Simulation summary

[r2SCAN+SOC] Hf2VTiSi4 in Pm (remark: doubtful: it includes the strain energy of another functional's geometry): formation enthalpy = -0.67 eV atom⁻¹
[PBEsol] Ga1 O4 V1 in Cmmm (remark: doubtful: it includes the strain energy of another functional's geometry): formation enthalpy = -2.10 eV atom⁻¹